Computed values

At the r2SCAN+rVV10//rev-vdW-DF2 level, the reaction Ir(C2H4)2(acac)* → Ir(C2H4)2* + acac* on Ir(211) precovered with 6.6 CH3 per nm² (1.82 nm² cell, acac: acetylacetonate) (remark: the same calculation in rev-vdW-DF2 missed its lab check on clean surfaces' barriers; the barrier may be far too high, as the path may not begin at the reactant's lowest pose; DFT didn't follow the whole path) shows an activation barrier relative to the adsorbed reactant of 0.45 eV.
According to rev-vdW-DF2, the formation of one Al adatom and one surface-bound acac ligand from Al(acac) adsorbed on Rh(100) (acac: acetylacetonate) (remark: this method missed its lab check; DFT didn't follow the whole path) has an activation barrier relative to the adsorbed reactant of 1.09 eV.
According to RPBE//rev-vdW-DF2, the reaction Ru(PhEt)(chd)* → Ru(chd)* + PhEt* on Ru(10-15) precovered with 5.9 NH per nm² (1.69 nm² cell, PhEt: ethylbenzene, chd: 1,3-cyclohexadiene) (remark: a bond is so stretched that an adsorbate may be little more than its pieces; the layer rearranges into a higher form than its reference, and a lower one may exist; an adsorbate's ring lies on the surface, and has nearly left its metal; it may split as it lands; the search may have missed a lower arrangement of the layer; the reactant is unbound in this method, so this means little) has an activation barrier relative to the adsorbed reactant of 0.39 eV.